First-principles data

Within r²SCAN, BaBO3 [Pnma] is found to have a direction-averaged CLTE at 300 K (full QHA with r2SCAN) of 11.4 ×10⁻⁶ K⁻¹, an absolute ratio of negative- to positive-Grüneisen mode contributions to thermal expansion at 300 K, calculated with r²SCAN of 13 % and a tensile modulus × squared mean CLTE (300 K, r2SCAN) of 3.7 J/(m³ K²).